amorphous InGaZnO4, In atom (bonded to 5 O; 2.76 Å from the defect) at interstitial H (charge +1; as a hydroxyl; nearest metals Ga at 2.5 Å, In at 2.6 Å, In at 2.8 Å, Zn at 2.8 Å and Ga at 2.8 Å) by LAK on r2SCAN geometries (remark: such values missed their lab check, which had only other elements; a learned potential made the glass) -> quadrupole coupling constant C_Q of ¹¹⁵In -390 MHz